DFT results

[r2SCAN+rVV10] Q³ α-cristobalite SiO2(101) surface (4.9 SiOH nm⁻²), band of the bend of CH bonded to two C and Zr (mixed with the rock of CH3 bonded to N; the 3rd highest in wavenumber of 6 such; 2 modes per cell) at the reacting site after the step O-SiMe3* + ZrCp(NMe2)3 → O-Zr(C5H5)(NMe2)2* + SiMe3(NMe2) (earlier: SiMe3(NMe2) binds at O-H and loses NMe2 as HNMe2), 1.6 nm² supercell (remark: such values missed their lab check in r2SCAN+rVV10; the product may have lower forms): harmonic vibrational frequency of the band's lowest mode = 1087 cm-1, position of the band's highest-lying mode in the harmonic approximation = 1094 cm-1